{"compound": "rutile (TiO2)", "system": "Ru_i", "method": "HSE06", "remark": "a lower state may be missing; a charge may not be stable; this method missed its lab check on levels", "no-phonon line energy for hole trapping by the defect in charge state +3 [eV]": 1.86, "Franck-Condon shift dFC for capture of a hole by a center of charge +3 [eV]": 0.87, "mean energy of the phonons coupled to hole capture by a centre of charge +3 [meV]": 69, "Huang–Rhys factor S (lower bound, hole capture, q = +3)": 12.7, "classical barrier for nonradiative hole capture in charge state +3 [eV]": 0.28, "luminescence band maximum for radiative capture of a hole by the defect with charge +3 [eV]": 0.99}
{"compound": "amorphous phase of In-Ga-Zn-O with 1:3:2 cation stoichiometry", "system": "O atom (bonded to 1 In, 2 Ga and 1 Zn; 3.47 Å from the defect) at interstitial H (charge -1; as a hydroxyl; nearest metals Ga at 2.4 Å, Ga at 2.5 Å, Ga at 2.5 Å, Ga at 2.7 Å and In at 3.3 Å)", "method": "r2SCAN", "remark": "not checked against measurements; a learned potential made the glass; it may ionize in a larger cell; metals trap two of the electrons, and in HSE06 such forms are almost never as stable as charge +1; without the cell's charged background, about 0.2 eV higher per unit of positive charge; with the core hole its sign may differ", "O 1s binding energy shift without final-state effects, relative to the O average in the defect-free film [eV]": 0.25, "initial-state chemical shift of the O 1s XPS binding energy from the same atom's defect-free value [eV]": 0.06}
{"compound": "NH* adlayer on Si–Ti-terminated C54-TiSi2(131) (cell axes a < b < c)", "system": "in-plane cell area 1.11 nm²", "method": "r2SCAN+rVV10//rev-vdW-DF2", "remark": "not checked against measurements; the surface itself rearranges", "average formation energy per adsorbate with respect to NH3 and H2 gases, 10.9 adsorbates/nm² [eV]": -0.69, "average formation energy per adsorbate with respect to NH3 and H2 gases, 12.7 adsorbates/nm² [eV]": -0.62, "average formation energy per adsorbate with respect to NH3 and H2 gases, 14.5 adsorbates/nm² [eV]": -0.53, "average formation energy per adsorbate with respect to NH3 and H2 gases, 16.3 adsorbates/nm² [eV]": -0.46}
{"compound": "gaseous GaHBr", "system": "name: bromohydridogallium", "method": "ωB97M-V//ωB97X-D3(BJ)", "Ga 4p character of the excess-electron orbital in the relaxed anion [%]": 36, "Ga 4s character of the excess-electron orbital in the relaxed anion [%]": 28, "H 1s character of the excess-electron orbital in the relaxed anion [%]": 20, "Br 4p character of the excess-electron orbital in the relaxed anion [%]": 13, "root-mean-square radius of the excess electron's orbital at the optimized anion geometry [angstrom]": 2.1}